crystal & space group & case & method & remark & result \\
\hline
free-standing (101) slab of polar orthorhombic (Pca21) ZrO$_{2}$ with 8 cation layers & - & after in-plane cell relaxation, using pre-relaxation areas, no surface passivation, c as polar axis, P+ and P− faces as cut & one-shot HSE06 on r2SCAN+rVV10 orbitals and geometries & not checked against measurements & energy of the crystal that it was cut from relative to the bulk monoclinic (P21/c) phase 62.4 meV per cation \\
gaseous SiMeEt & - & name: ethyl(methyl)silicon & ωB97M-V//ωB97X-D3(BJ) & - & adiabatic electron affinity 0.38 eV \\
a single Rh adatom on Rh(110) & - & - & transition-state theory on PBEsol & the same calculation in r2SCAN+rVV10 missed its lab check on barriers; functionals disagree on its spin & rate per path of hopping in the easiest direction (25 °C) 230 s⁻¹; rate per path of hopping in the easiest direction (100 °C) 22000 s⁻¹; rate per path of hopping in the easiest direction (250 °C) 3.8e+06 s⁻¹; rate per path of hopping in the easiest direction (400 °C) 6.5e+07 s⁻¹ \\
3C-SiC & No. 216 & Ti at an interstitial site & r2SCAN with HSE06 band edges & a lower state may be missing; an unsure finite-size correction & zero phonon line (hole capture at charge +2) 1.30 eV; relaxation energy (hole capture at charge +2) 0.25 eV; mean phonon energy (hole capture at charge +2) 94 meV; lower bound on the Huang Rhys factor (hole capture at charge +2) 2.7; classical barrier to nonradiative capture (hole capture at charge +2) 1.10 eV; emission width at 300 K (hole capture at charge +2) 0.37 eV \\
wurtzite GaN & - & Ca dopant on a Ga site, overall spin moment 1 μB when the defect charge is 0, 0 μB when it is -1 & HISS & such values missed their lab check & relaxation energy (charge 0, from the geometry of charge -1) 0.69 eV; Huang Rhys factor (charge 0, from the geometry of charge -1) 18; effective phonon energy (charge 0, along the 0/-1 configuration coordinate) 34 meV; relaxation energy (charge -1, from the geometry of charge 0) 0.76 eV; Huang Rhys factor (charge -1, from the geometry of charge 0) 18; effective phonon energy (charge -1, along the 0/-1 configuration coordinate) 37 meV \\
CoAl & No. 221 & B at an interstitial site, most favorable position, B surrounded by 2 Co and 4 Al atoms & r2SCAN meta-GGA & run without spin, though r2SCAN would give the crystal moments & Bader charge of B -1.36 e; Bader volume of B 11.0 Å³ \\
electron-impact dissociative attachment of C$_{2}$HF$_{5}$ gas forming CF$_{3}$CHF and F⁻ & - & parent molecule: pentafluoroethane & r2SCAN-D4//ωB97X-D3(BJ) & not checked against measurements & thermochemical threshold energy at 0 K 1.58 eV \\
amorphous In-Ga-O with In:Ga = 1:1 & - & O atom (neighbours Ga at 1.84 Å (which has 4 O), Ga at 2.01 Å (5 O), In at 2.08 Å (6 O); 2.77 Å from the defect) at an O vacancy (charge +2; the missing O was bonded to 2 In and 1 Ga; nearest metals In at 2.1 Å, In at 2.4 Å, Ga at 2.6 Å, Ga at 3.6 Å and In at 3.7 Å) & r2SCAN meta-GGA & not checked against measurements; a learned potential made the glass; includes a lasting rearrangement of the glass; without the cell's charged background, about 0.2 eV higher per unit of positive charge; with the core hole its sign may differ & initial-state O 1s binding-energy shift (relative to its element's mean in the defect-free film) -0.66 eV; initial-state O 1s binding-energy shift (relative to the same atom without the defect) -0.67 eV \\
bis(N,N'-diisopropylacetamidinato)nickel adsorbed on hydroxylated α-Al2O3(0001), with 15.3 bridging OH per nm² & - & coverage 0.73 per nm², intact & r2SCAN+rVV10 & - & deformation energy of the surface 0.04 eV; deformation energy of the adsorbate 0.11 eV; interaction energy of the deformed adsorbate and surface -1.42 eV; nonlocal dispersion term of the adsorption energy -0.90 eV \\
Co (single atom) / free-standing pristine 1L 1H-WS$_{2}$ & - & - & rev-vdW-DF2 on r2SCAN+rVV10 geometries & not checked against measurements & barrier to pass through the sheet from where it lands 2.97 eV \\
[Ga(H$_{2}$O)$_{6}$]^3+ + C$_{2}$H$_{2}$N$_{3}$^- <=> [Ga(C$_{2}$H$_{3}$N$_{3}$)(OH)(H$_{2}$O)$_{4}$]^2+ + H$_{2}$O (aqueous) & - & ligand, in any protonation state: 1,2,4-triazole & ωB97M-V/SMD//B3LYP-D4 with 12 explicit outer waters plus a DLPNO-CCSD(T) correction found without them & the same calculation in ωB97M-V/SMD missed its lab check; the method's mean absolute error on like measurements is 2.3 log units & log10 of the binding constant at 25 °C 9.1 \\
HfZrO$_{4}$ & No. 65 & La dopant on a Zr site, μ$_{i}$ = μ$_{i}$(pure element) for every species & HSE06 hybrid DFT & a lower state may be missing; a hybrid suits this metal reservoir poorly; not checked against measurements & formation energy with Fermi level in mid gap 2.00 eV; most stable charge with Fermi level in mid gap -1 e; formation energy with Fermi level at valence band top (charge +1) 3.85 eV; formation energy with Fermi level at valence band top (charge -1) 4.66 eV \\